Computed values

Formula, System, Method, Remark, E_IS relative to neutral DB + HF(g) [eV]
near-interface Ge DB (three O back bonds) in nitrided GeO2 on Ge(001), "5.1 Å into the amorphous GeO2 from interface 1, total charge 0, reaction: Ge• + HF → Ge-F + H", LC-ωPBE, "one path at one site in one model; the released atom ends up bonded, not free; an end point may not be fully relaxed; not checked against measurements", -0.21